First-principles data

With r2SCAN with HSE06 band edges, we obtain for Si-site As in 3C-SiC (remark: a further charge may be stable; this method missed its lab check) a most positive thermodynamically stable charge state of 1 e and a lowest stable defect charge state of 0.00 e.